- C$_{24}$H$_{18}$N$_{6}$ [No. 2]: HSE06+D3 maximum first-shell bond length around hydrogen 1.092 angstrom